Calculated properties

gas-phase reaction WF5(NCO) → WF5 + NCO
functional: ωB97M-V//PBE0-D3(BJ)
remark: not checked against measurements
BDE at 298 K: 341.2 kJ mol⁻¹
ΔG_r at 298 K and 1 bar: 283 kJ mol⁻¹
ΔG_r at 500 K and 1 bar: 243 kJ mol⁻¹
ΔG_r at 700 K and 1 bar: 204 kJ mol⁻¹

neutral Tc atom interacting with a neutral Ag atom in vacuum, lowest-energy spin-unrestricted solution found
functional: scalar-relativistic CCSD(T)
remark: unlike r2SCAN's
net number of unpaired spins at a separation of 1.5 Å: 2

clean AlN (11-20) facet, reaction Zn (adatom) + Al (top layer) → Zn (top layer) + Al (adatom) (incorporation of an adatom), 1.07 nm² surface cell
functional: ωB97M-V//r²SCAN+rVV10
remark: not checked against measurements
E_incorp (negative if energetically favourable): 1.87 eV

O vacancy at the 180° domain wall on (010) in polar orthorhombic (Pca2₁) Hf0.5Zr0.5O2, wall propagation by O passage through the cation plane, tetragonal mode flipped with zero polar-layer shift (local Pbca stacking), (001)-layered cations, defect charge +2, 4-fold O site at (0.25, 0.25, 0.25) of the nonpolar prototype cell, areal defect density 1/(53 Å²)
functional: HSE06 on r²SCAN+rVV10 geometries
remark: not checked against measurements; uncorrected for its images' field, which can attract the wall
activation energy of the single wall step that crosses the defect, taken in the easier direction: 1.341 eV
ΔE‡ of the domain-wall step through the defect, harder direction: 1.385 eV
overall DW propagation barrier across the defect site (easier direction): 1.403 eV
overall activation energy for the domain wall to cross the defect, harder direction: 1.451 eV

gaseous TaHF⁺, cation of: fluorohydridotantalum
functional: ωB97M-V//ωB97X-D3(BJ)
spin multiplicity of the lowest electronic state: 3

Si vacancy near the interface of SiO2 on Si(001) under 1.5% biaxial compression, site with 4 bonded Si neighbours, 7.7 Å into Si from interface 1
functional: HISS
remark: one site in one model; one charge is only metastable; the same calculation in HSE06 missed its lab check
energy of the +2/+1 charge transition level above the valence-band maximum of silicon: -0.22 eV

B2 BePd (Pm-3m, No. 221)
functional: DFT-PBEsol
remark: not checked against measurements; the lattice has imaginary phonons at 295 K in one or more functionals
ρ₀λ figure of merit in the constant-mean-free-path approximation: 8.06 ×10⁻¹⁶ Ω m²

amorphous Ga-Zn-O with Ga:Zn = 2:1, O atom (bonded to 3 Ga; 2.90 Å from the defect) at an O vacancy holding one H (charge -1; as H on metal; the missing O was bonded to 3 Ga; nearest metals Ga at 1.9 Å, Ga at 1.9 Å, Ga at 2.3 Å, Zn at 3.2 Å and Ga at 3.3 Å)
functional: LAK on r²SCAN geometries
remark: such values missed their lab check; a learned potential made the glass; metals trap two of the electrons, and in HSE06 such forms are almost never as stable as charge +1
nuclear quadrupole coupling constant C_Q of ¹⁷O: 5.11 MHz